r²SCAN run on Ag6AuGa (P4/mmm) finished: shear modulus = 26.3 GPa, Young's modulus = 72.8 GPa, Poisson ratio = 0.39, density = 11.1 g/cm³, hydrostatic bulk modulus = 107 GPa, universal anisotropy index = 1.5
r²SCAN+rVV10 shifted to the HSE06 gap run on tetragonal Tl2GaAlS4 (I-4) finished: refractive index at long wavelengths = 2.51, electronic permittivity = 6.29, refractive index at 589 nm = 2.68, birefringence at long wavelengths = 0.200, birefringence at 589 nm = 0.233, Abbe number = 12
r²SCAN+rVV10 run on trigonal K3LiMg2Cl8 (P-3m1) finished: electron density of states mass = 0.46 m_e, effective density of conduction states at 300 K = 7.7e+18 per cm³, distance to the next conduction band = 1.84 eV, hole mass = 2.8 m_e, hole density of states mass = 4.7 m_e, effective density of valence states at 300 K = 2.5e+20 per cm³
r²SCAN run on tetragonal Na2SnF6 (P42/mnm) finished: mean Bader charge (Na) = 0.91 e, mean Bader charge (Sn) = 2.84 e, mean Bader charge (F) = -0.78 e
r²SCAN run on tetragonal LaScHfPt2 (I-4m2) finished: states at Fermi level with spin-orbit coupling = 0.80 per eV per atom, cohesive energy with spin-orbit coupling = 5.89 eV/atom
r²SCAN run on triclinic Cs2GeP4O13 (P-1) finished: elastic constant (C24) = 1.6 GPa, elastic constant (C25) = 2.6 GPa, elastic constant (C26) = -11.6 GPa, elastic constant (C34) = 4.7 GPa, elastic constant (C35) = 0.9 GPa, elastic constant (C36) = -0.6 GPa
r²SCAN run on hexagonal ScCoGa (P-62m) finished: electrons per atom (filled shells, Sc 3d) = 1.9, band centre from the Fermi level (filled shells, Sc 3d) = -1.90 eV, electrons per atom (filled shells, Co 3d) = 7.9, band centre from the Fermi level (filled shells, Co 3d) = -1.75 eV, electrons per atom (filled shells, Ga 4s) = 1.2, band centre from the Fermi level (filled shells, Ga 4s) = -6.66 eV
r²SCAN run on Tl2Cr2GeS6 (C2/m) finished: nearest neighbours (Ge–S) = 2.41 Å, nearest neighbours (Cr–S) = 2.42 Å, nearest neighbours (Tl–S) = 3.20 Å
r²SCAN+rVV10 run on triclinic RbKSnSe2S (P-1) finished: energy above hull = 5 meV/atom, cohesive energy = 3.36 eV/atom, density = 3.66 g/cm³, formation energy with spin-orbit coupling = -1.072 eV/atom
r²SCAN run on YPd2Sn2 (I4/mmm) finished: field gradient Vzz (Y) = -0.23 ×10²¹ V/m², field gradient's asymmetry (Y) = 0.00, field gradient Vzz (Pd) = 1.19 ×10²¹ V/m², field gradient's asymmetry (Pd) = 0.00, quadrupole coupling size (Pd) = 19.1 MHz, highest NQR line (Pd) = 5.72 MHz
GW (G0W0 from r²SCAN) run on orthorhombic Ba2ZnAs2 (Ibam) finished: theoretical band gap = 1.37 eV
r²SCAN run on tetragonal Co2MnAl (P4/mmm) finished: bulk modulus = 196 GPa
r²SCAN+U run on triclinic V2OF5 (P1) finished: Curie temperature = 30 K, mean field temperature = 253 K, Curie Weiss temperature = 194 K, magnon bandwidth = 194 meV
r²SCAN + SOC run on Li2BaPa2O7 (I4/mmm) finished: valence spin splitting = 0.00 meV, valence spin splitting coefficient α = 0.00 eV Å, conduction spin splitting = 0.00 meV, conduction spin splitting coefficient α = 0.00 eV Å
r²SCAN run on Rb4U3SnO12 (Im-3m) finished: field gradient Vzz (Sn) = 0.00 ×10²¹ V/m²
r²SCAN run on rhombohedral Fe5Al2 (R-3m) finished: log moment slope with log volume = 0.93, hydrostatic bulk modulus = 138 GPa
HSE06 run on monoclinic RbRa2IrO6 (P21/c) finished: theoretical band gap = 1.13 eV
r²SCAN run on monoclinic Y6C3Se2 (C2/m) finished: formation energy = -1.14 eV/atom
r²SCAN shifted to the HSE06 gap run on monoclinic BiTaO4 (C2/c) finished: refractive index at long wavelengths = 2.18, electronic permittivity = 4.75, refractive index at 589 nm = 2.26, birefringence at long wavelengths = 0.308, birefringence at 589 nm = 0.343, Abbe number = 21
r²SCAN+rVV10 run on triclinic C18H13BF2N2O3 (P-1) finished: hole mass (at 16° from [101]) = 3.4 m_e, hole mass (at 24° from [1−10]) = 14 m_e
r²SCAN run on tetragonal Y2AuZn (P4/mmm) finished: interband ε2 (0.5 eV) = 89, interband ε2 (0.75 eV) = 48, interband ε2 (1 eV) = 20, interband ε2 (1.25 eV) = 16, interband ε2 (1.5 eV) = 15, interband ε2 (2 eV) = 11
HSE06 run on rhombohedral Ba2TeS (R-3m) finished: theoretical band gap = 2.33 eV
r²SCAN run on Ag4InGa3 (Imm2) finished: formation energy = 0.09 eV/atom
r²SCAN run on rhombohedral CaCoNi2Ga4 (R-3m) finished: net magnetic moment = 0.14 μB/atom